compound, symmetry, system, functional, remark, substitution energy E_sub [eV]
CCaGe2Mo2, P4/mmm, "S_C defect, substituted fraction x = 1/4", hybrid DFT (HSE06), -, -0.7
Nb2NiS4Se2, -, "Sb_S defect (next to 3 Nb) in a sheet, substituted fraction x = 1/12", DFT (PBEsol), -, 1.7
TiNbCo4Al2, P-4m2, "Ta substituting for Nb, 1 in 4", DFT (PBEsol), -, -0.1
AsP, -, "Pb substituting for As in a sheet, 1 in 16", hybrid DFT (HSE06), "doubtful: a missing or small moment may come from starting with too little spin, or none", 1.5
AsGa3In3N5, P3m1, "P_N defect (site 2 of 5), substituted fraction x = 1/20", DFT (PBEsol), -, 1.1
Ga3La2PdPt4, C222, "Pb_Ga defect (8-fold site), substituted fraction x = 1/9", DFT (r2SCAN), -, 0.5
La2Pd3ZnGe4, C222, "Cu substituting for Ge (site 2 of 3), 1 in 12", hybrid DFT (HSE06), doubtful: it includes the strain energy of another functional's geometry, 0.8
Ti4TaN4, I4/m, "Hf substituting for Ti, 1 in 16", DFT (r2SCAN), doubtful, 0.4
Fe5Pt4Pd, P2/m, "Al substituting for Fe (next to 4 Fe, 2 Pd and 6 Pt), 1 in 20", hybrid DFT (HSE06), doubtful: the cell isn't fully relaxed, -1.4
Cl6InNa3, R3, "Mg_Na defect (site 3 of 3), substituted fraction x = 1/9", DFT (PBEsol), -, 0.5
HfN6Nb3Ta2, P-6m2, "O_N defect (next to 6 Nb), substituted fraction x = 1/24", DFT (PBEsol), -, -0.6
Al3As2GaN2, P3m1, "Te_As defect (next to 4 Al), substituted fraction x = 1/8", vdW-DF-cx, doubtful: it includes the strain energy of another functional's geometry, 0.9
HgSe2Zn, I-42d, "Bi_Hg defect, substituted fraction x = 1/10", PET-OMat-S (machine-learned potential), -, 0.5
Al3CuHf3Ir2, P31m, "In_Ir defect, substituted fraction x = 1/6", DFT (LDA), doubtful: it includes the strain energy of another functional's geometry, 2.7
L12 Ir3Ti, -, "La_Ti defect, substituted fraction x = 1/8", optB88-vdW, doubtful: it includes the strain energy of another functional's geometry, 2.7
CuSiO3, Pmma, "As substituting for O (2-fold site), 1 in 24", r²SCAN+D3(BJ), not the ground state, 6.0